{"compound": "the reaction CHNC(CH3)NC* + O* → CNC(CH3)NC* + OH* on Ru(0001)", "method": "rev-vdW-DF2", "C–H distance in the transition state, breaking bond [Å]": 1.48, "forming H-O bond distance at the TS [Å]": 1.30, "transition-state imaginary-mode wavenumber with immobile slab atoms, sign dropped [cm⁻¹]": 1611, "Q_ads^TS (Bader, net) [e]": -1.69, "zero-point energy contribution to the forward activation barrier [eV]": -0.17}
{"compound": "cyclo[CH2CH2CH2CH2CH2CH]* → cyclo[CH2CH2CH2CH2CHCH]* + H* on Ir(111)", "method": "rev-vdW-DF2", "C–H distance in the transition state, breaking bond [Å]": 1.57, "transition-state imaginary-mode wavenumber with immobile slab atoms, sign dropped [cm⁻¹]": 721, "Q_ads^TS (Bader, net) [e]": 0.05, "zero-point energy contribution to the forward activation barrier [eV]": -0.09}